Q: What does r2SCAN meta-GGA give for CoPt8W2 in C2/m?
A: The electrons per atom (filled shells, W 5d) is 4.8, the band centre from the Fermi level (filled shells, W 5d) is -3.54 eV, the electrons per atom (filled shells, Co 3d) is 7.6, the band centre from the Fermi level (filled shells, Co 3d) is -2.63 eV, the electrons per atom (filled shells, Pt 5d) is 8.9 and the band centre from the Fermi level (filled shells, Pt 5d) is -3.87 eV.

Task: estimate the r2SCAN meta-GGA result for SrNi2Al9 in P6/mmm.
Answer: electrons per atom (filled shells, Ni 3d) 8.9, band centre from the Fermi level (filled shells, Ni 3d) -3.42 eV, electrons per atom (filled shells, Al 3p) 2.3 and band centre from the Fermi level (filled shells, Al 3p) -4.16 eV

Q: What does r2SCAN meta-GGA give for S5SeY6 in C2/m?
A: The electrons per atom (filled shells, Y 4d) is 2.2, the electrons per atom (filled shells, Se 4p) is 4.7, the band centre from the Fermi level (filled shells, Se 4p) is -5.08 eV, the electrons per atom (filled shells, S 3p) is 4.6 and the band centre from the Fermi level (filled shells, S 3p) is -5.60 eV.

Q: What does r2SCAN meta-GGA give for Au4Ba2Ge3Pd in P-4m2?
A: The electrons per atom (filled shells, Ba 5p) is 6.0, the band centre from the Fermi level (filled shells, Ba 5p) is -13.35 eV, the electrons per atom (filled shells, Pd 4d) is 9.5, the band centre from the Fermi level (filled shells, Pd 4d) is -2.07 eV, the electrons per atom (filled shells, Au 5d) is 9.6 and the band centre from the Fermi level (filled shells, Au 5d) is -4.77 eV.

Task: estimate the r2SCAN+rVV10 result for Br8Ce2Li in C2/m.
Answer: electrons per atom (filled shells, Ce 5d) 1.8, electrons per atom (filled shells, Ce 4f) 1.1, band centre from the Fermi level (filled shells, Ce 4f) -0.86 eV, electrons per atom (filled shells, Br 4p) 5.3 and band centre from the Fermi level (filled shells, Br 4p) -2.26 eV

Task: estimate the r2SCAN+U result for AgCuO4Pt in Imma.
Answer: electrons per atom (filled shells, O 2p) 4.9 and band centre from the Fermi level (filled shells, O 2p) -4.01 eV

Q: What does r2SCAN meta-GGA give for F5Rb2Rh in P4/mmm?
A: The electrons per atom (filled shells, Rb 4p) is 6.0, the band centre from the valence band top (filled shells, Rb 4p) is -9.37 eV, the electrons per atom (filled shells, Rh 4d) is 7.1, the band centre from the valence band top (filled shells, Rh 4d) is -2.06 eV, the electrons per atom (filled shells, F 2p) is 5.7 and the band centre from the valence band top (filled shells, F 2p) is -4.00 eV.

Task: estimate the r2SCAN meta-GGA result for FrH3O6Se2 in P1.
Answer: electrons per atom (filled shells, H 1s) 0.4, band centre from the valence band top (filled shells, H 1s) -6.95 eV, electrons per atom (filled shells, Se 4p) 2.2, band centre from the valence band top (filled shells, Se 4p) -4.75 eV, electrons per atom (filled shells, O 2p) 4.9 and band centre from the valence band top (filled shells, O 2p) -2.86 eV